Simulation summary

wurtzite AlN in P63mc, B on Al's site next to a vacancy of N, charge +2, spin 1/2, about Cs symmetry, nucleus: Al with 4 N at 1.88 to 1.98 Å, 3.09 Å from the atom with the most spin; PBEsol on HSE06 geometries; aluminum-27 nuclear quadrupole coupling eQV_zz/h: 4.35 MHz; site spin magnetisation (Voronoi-cell integration): 0.007 electrons
corundum (aluminium oxide), C–Ge defect pair (CAl–GeAl), charge -1, spin 1/2, about C3 symmetry, nucleus: Al with 6 O at 1.89 to 1.94 Å, 2.95 Å from the atom with the most spin; DFT-HSE06 (remark: this charge is never the stable one); aluminum-27 nuclear quadrupole coupling eQV_zz/h: 0.88 MHz; EFG asymmetry (V_xx − V_yy)/V_zz: 0.00; site spin magnetisation (Voronoi-cell integration): 0.012 electrons; atomic s spin population ρ_s (PAW sphere): -0.001 electrons; p-projected spin magnetization within the atom's PAW sphere: -0.001 electrons; d-projected spin magnetization within the atom's PAW sphere: 0.001 electrons